First-principles data

Compound; Space group; System; Method; Remark; Result; experiment
Hf3ZrPd4Ge4; Pm; -0.5% biaxial strain in the (001) plane; HSE06; -; "elastic strain energy 0.800 meV atom⁻¹; average in-plane stress (tensile positive) -1.516 GPa"; -
WCo2Ni2Al5; R3m; -; HSEsol; -; theoretical bandgap 0.00 eV; -
Na2ZrSeO6; No. 148; under biaxial strain of +1% in the (0001) plane; HSE06; -; "theoretical minimum direct energy gap 3.750 eV; elastic strain energy 1.932 meV atom⁻¹; average in-plane stress (tensile positive) 3.111 GPa"; -
YAlGeO5; Pbam; +3% biaxial strain in the (010) plane; vdW-DF2; -; theoretical minimum direct energy gap 3.907 eV; -
LiO2I; No. 63; -; rev-vdW-DF2; doubtful; b-axis length 7.306 Å; -
BaMgZnGa2; No. 22; -; r2SCAN; -; theoretical bandgap 0.00 eV; -
La2NiHfO6; No. 148; -; r2SCAN; not the ground state; largest atomic spin magnetic moment 1.684 μ_B; -
InSb; P63/mmc; at 1 GPa; PBEsol; doubtful; average Fermi velocity 8.938 10⁵ m/s; -
AlC4O2F2; No. 2; -; PBEsol; -; mean density of states in a window of roughly ±0.4 eV centred on EF 0.143 states/eV per atom; -
BaSrLa2N2O2; No. 160; ordered R3m structure with 10% unlike-atom pairs; PBEsol; -; formation energy per atom -2.00 eV atom⁻¹; -
AuHg5; No. 11; -; r2SCAN; -; volume per atom 24.3 Å³ per atom; -
HgCd5Se3Te3; No. 6; -; SCAN; doubtful: it includes the strain energy of another functional's geometry; formation energy per atom -0.49 eV atom⁻¹; -
La2CoAg; No. 123; -; PET-OMat-S (machine-learned potential); -; lowest zone-centre optic mode frequency (negative when imaginary) 40.21 cm^-1; -
Sr2CuCrO3S; Pmmn; spins up-up-down-down; PBEsol; -; average nearest-neighbour interatomic distance 2.170 Å; -
LaTlS2; No. 166; -; r2SCAN; without LO-TO splitting; maximum zone-center phonon frequency (no LO-TO splitting) 242 cm^-1; -
Pb3Mn5S8; No. 156; -; r2SCAN; not the ground state; "mean density of states in a window of roughly ±0.4 eV centred on EF 0.107 states/eV per atom; spin polarisation in the vicinity of the Fermi level -0.80 %; largest atomic spin magnetic moment 4.474 μ_B"; -
Cr5Co; No. 65; -; PBEsol; doubtful; volume per atom 11.1 Å³ per atom; -
CS2; P42/mnm; -; r2SCAN+rVV10; -; "D_calc 1.595 g/cm³; average nearest-neighbour interatomic distance 1.552 Å; a 5.245 Å; unit cell dimension c 5.761 Å; d_avg (S site to first-shell neighbours) 1.552 Å"; CS2 (phase not stated): density 1.5539 g/cm³ (157.5 K)
K2SrO2; No. 164; -; PBEsol; -; incompressibility 10 GPa; -
C6H8Cl2N2Ni; No. 13; -; SOGGA; -; conduction-band effective mass 2.13 mₑ; -
UFe6Ge6; P6/mmm; -; rVV10; -; total magnetic moment per atom 0.89 μB per atom; -
Cd4S2SeTe; P3m1; -2% uniaxial strain along [0001]; PBEsol; -; "elastic strain energy 2.033 meV atom⁻¹; tension-positive uniaxial stress -1.099 GPa"; -
Zr3Au5; No. 123; -; r2SCAN; -; "D_calc 13.70 g/cm³; average nearest-neighbour interatomic distance 2.917 Å; a 3.555 Å; d_avg (Zr site to first-shell neighbours) 3.085 Å"; -
Ag2MnGaSe4; No. 5; -; HSE06; -; total magnetic moment per atom 0.50 μB per atom; -